Simulation summary

[r²SCAN] Al3NiAuPtZr2Hf (No. 44): average distance from Au to its 9 nearest neighbors = 2.793 Å
[r²SCAN] AuCuY2Mg3 (No. 38): average distance from Au to its 9 nearest neighbors = 2.898 Å